Calculated properties

DD-PBE0 on HSE06 geometries gives Ge on Al's site next to Zr on Al's site in alpha-Al2O3 [R-3c] (charge +1, spin 1/2, about C3 symmetry, nucleus: O with 1 Ge at 1.82 Å and 3 Al at 1.88 to 2.06 Å, 1.82 Å from the atom with the most spin, mean of 3 alike) (remark: this charge is never the stable one) an isotropic hyperfine parameter a for ¹⁷O of -51.7 MHz, an axial component of the ¹⁷O hyperfine tensor, (A∥ − A_iso)/2 of -9.14 MHz, a ¹⁷O NQCC of -4.08 MHz and a N↑ − N↓ in the atom's Voronoi cell of 0.051 electrons. HSE predicts that a complex of C on the O site and Ti on the Hf site in ferroelectric orthorhombic HfO₂ (charge -1, spin 1/2, on the O site with 3 Hf at a mean 2.10 Å, about C1 symmetry, nucleus: O with 4 Hf at 2.13 to 2.25 Å, 2.86 Å from the atom with the most spin) (remark: this charge is never the stable one; the electron may be partly the host's own) has an isotropic hyperfine parameter a for ¹⁷O of -9.69 MHz, an axial component of the ¹⁷O hyperfine tensor, (A∥ − A_iso)/2 of -3.13 MHz, a ¹⁷O NQCC of -1.22 MHz, a quadrupole asymmetry parameter of 0.55, a N↑ − N↓ in the atom's Voronoi cell of 0.023 electrons and a s-projected spin magnetization within the atom's PAW sphere of 0.001 electrons. PBEsol on HSE06 geometries predicts that Mg on Zr's site next to a vacancy of O in monoclinic ZrO2 [P21/c] (charge -1, spin 1/2, on the O site with 3 Zr at a mean 2.09 Å, about C1 symmetry, nucleus: O with 2 Zr at 2.00 to 2.03 Å and 1 Mg at 2.13 Å, 3.62 Å from the atom with the most spin) has an isotropic hyperfine parameter a for ¹⁷O of -10.6 MHz, an axial component of the ¹⁷O hyperfine tensor, (A∥ − A_iso)/2 of -1.59 MHz, a ¹⁷O NQCC of 0.85 MHz and a N↑ − N↓ in the atom's Voronoi cell of 0.028 electrons.